1. tetragonal SrPb2SnO in #123: DFT-PBEsol (remark: doubtful: the cell and its end members may not have kept one structure) energy of mixing from Sr3SnO and Pb3SnO in the Pm-3m structure -85.63 meV/atom